Computed values

formula  space group  functional  static dielectric constant
monoclinic Sr$_{6}$Sc$_{2}$Al$_{4}$O$_{15}$  C2  r2SCAN  16
cubic Ca$_{6}$PtO$_{8}$  Fm$\bar{3}$m  r2SCAN  11
triclinic Na$_{2}$Cu$_{3}$Ge$_{4}$O$_{12}$  P$\bar{1}$  r2SCAN and HSE06  9
monoclinic Sr$_{2}$VN$_{3}$  C2/c  r2SCAN  18